First-principles data

[PET-OMat-S+D3(BJ) (machine-learned potential)] Ga2PbBr6 [R3]: lowest zone-centre optic mode frequency (negative when imaginary) = 28.07 cm⁻¹
[GGA-PBEsol] CaLa2Ir [R-3m]: lowest zone-centre optic mode frequency (negative when imaginary) = 50.69 cm⁻¹